First-principles data

a free-standing (001) slab of monoclinic (P21/c) Hf₀.₅Zr₀.₅O₂ with 2 cation layers (layered Hf/Zr ordering, 2 adsorbed H₂O per face, 27 Å² surface cell) was studied in PBEsol on r2SCAN+rVV10 geometries (remark: not checked against measurements), where its energy measured from the monoclinic (P21/c) bulk and a reservoir of free H₂O at 0 K equals -102.3 meV per cation and its energy of the uncleaved crystal above the bulk monoclinic phase (space group P21/c) equals 0.1 meV per cation. Within one-shot HSE06 on r2SCAN+rVV10 orbitals and geometries, a freestanding ZrO₂ membrane with (110) faces and 4 cation layers, derived from the centrosymmetric Pbcn polymorph (planes indexed using lattice constants 5.0, 5.6, 5.2 Å, after adsorption of 2 H₂O on each face of the 39 Å² cell) (remark: not checked against measurements; the Pbcn crystal isn't quite a minimum; it may have no barrier to the lower form; only metastable) is found to have an energy measured from the monoclinic (P21/c) bulk and a reservoir of free H₂O at 0 K of 134.0 meV per cation. Within r2SCAN+rVV10, a free-standing (011) film of 8 cation layers cut from monoclinic (P21/c) HfO2 (with 3 H2O taken up on each face per 37 Å² cell) (remark: not checked against measurements) is found to have an energy measured from the monoclinic (P21/c) bulk and a reservoir of free H₂O at 0 K of -53.2 meV per cation.